According to r²SCAN, Zr2SiGe (P21/c) (2 + 2 superlattice) has an average distance from Si to its 9 nearest neighbors of 2.737 Å and an average distance from Ge to its 9 nearest neighbors of 2.772 Å. At the r²SCAN level, Zr₂Ir₄SnSi (zirconium iridium tin silicide) (C2/m, #12) (2/2 SL) shows an average distance from Si to its 9 nearest neighbors of 2.669 Å and an average distance from Sn to its 9 nearest neighbors of 2.786 Å.